Simulation summary

Within r²SCAN, the Cd_Bi defect in Y-Sc-Ru-Bi compound Y₃Sc₃RuBi₂ (space group P31m) (1-in-6 replacement) is found to have a length of lattice vector a of 7.928 Å, a c lattice constant of 4.220 Å, an average nearest-neighbor distance at the 9-coordinate dopant site of 3.158 Å and an atomic volume change ΔΩ/Ω0 of -0.565 %.

A (001) film of CrAl12 (about 8 Å thick) was studied in PBEsol, where its length of lattice vector a equals 7.458 Å, its unit-cell edge length b equals 7.458 Å, its nearest-neighbor distance averaged over all atoms equals 2.623 Å and its thickness between the outermost atoms equals 6.247 Å.